Simulation summary

[LC-ωPBE-D3(BJ)/SMD//B3LYP-D4] oxidation of a model Si(100) site by HO₂⁻ in water (Si-Si bond of Si(OH)F-Si, edge of a Si10 cage with H caps), 1 M etchant, +3 explicit H2O, multi-step oxidation (remark: this method missed its lab check): G_rel of the reactant complex (RC) at 25 °C, with the infinitely separated reactants set to zero = -19.4 kJ mol⁻¹, free energy ΔG of the reaction intermediate referenced to infinitely separated reactants (adduct, 25 °C) = -19.5 kJ mol⁻¹, G_rel of TS2 (Si–O formation + Si–Si scission + O–O scission + H transfer, 25 °C, zero at isolated reactants) = 16.0 kJ mol⁻¹, free energy of the product complex with respect to the isolated reactants at 25 °C = -530.4 kJ mol⁻¹
[rev-vdW-DF2] elementary step *AlH(acac) → *AlH + *acac on the Al/Ni termination of NiAl(110), acac: acetylacetonate: breaking Al-O bond distance at the TS = 2.68 Å, TS imaginary mode frequency with a frozen slab (absolute value) = 110 cm⁻¹, q_ads(TS), net Bader charge = -0.20 e, E_ZPE(TS) − E_ZPE(IS) = -0.07 eV
[DFT (r2SCAN)] AlN (P63mc), cleavage on the (10-10) plane, wurtzite structure, cut between atomic planes 1.79 Å apart, with Al and N outermost on both sides: traction at a rigid opening displacement of 1.4 Å = 19.7 GPa, traction at a rigid opening displacement of 1.9 Å = 9.71 GPa, traction at a rigid opening displacement of 2.6 Å = 3.53 GPa, traction at a rigid opening displacement of 3.6 Å = 0.87 GPa
[hybrid DFT (HSE06)] β-gallium sesquioxide (No. 12), N–Li defect pair (N_O–Liᵢ), lowest-energy configuration for each charge state (remark: not checked against measurements): algebraically smallest eigenvalue of Pij, the elastic dipole tensor, in the 0 charge state (positive if the crystal expands) = 3.7 eV, intermediate principal elastic dipole component, charge 0 (sign convention: positive = expansive) = 7.7 eV, highest principal component of the elastic dipole tensor, P_max (charge state 0, positive for expansion of the host) = 15.5 eV
[RPBE//rev-vdW-DF2] reaction IrO(cod)* → IrO* + cod* on Ir(111), cod: 1,5-cyclooctadiene: forward activation barrier from the adsorbed reactant = 1.52 eV
[DFT (r2SCAN)] amorphous In2O3, O atom (bonded to 4 In at 2.19 to 2.40 Å), defect-free, quenched sample 2 (remark: such values missed their lab check; a learned potential made the glass): electric quadrupole coupling constant C_Q of the O-17 nucleus = 2.47 MHz, electric field gradient asymmetry parameter = 0.31
[r2SCAN ΔSCF on r2SCAN+rVV10 geometries] H_fcc/Ru(0001) at θ_H = 1, surface Ru atom (bonded to 4 H and 9 Ru; 0.1 Å above the adsorbate-free surface's top heavy atom) beside adsorbed atomic Br, adsorbed at an areal density of 0.99/nm² (remark: a bond of the surface opens): binding energy Eb of the ruthenium 3d5/2 level with respect to the Fermi energy after calibration to one experimental line = 279.95 eV, Ru 3d5/2 binding energy shift relative to the substrate peak = -0.04 eV, initial-state term of ΔEB(Ru 3d5/2) relative to the substrate line = -0.17 eV, Ru 3d5/2 XPS shift due to final-state effects, measured from the substrate's own peak = 0.13 eV
[PBEsol on HSE06 geometries] 3C-carborundum (No. 216), O–vacancy defect pair (O_C–V_Si), 3C polytype, charge -1, spin 1/2, about Cs symmetry, nucleus: Si with 4 C at 1.83 to 1.91 Å, 1.83 Å from the atom with the most spin, mean of 2 alike (remark: not a gapped ground state in this method; the isotropic part lacks core polarization): isotropic hyperfine interaction with the ²⁹Si nucleus = 20.5 MHz, silicon-29 dipolar hyperfine coupling constant (A∥ − A_iso)/2 = 0.45 MHz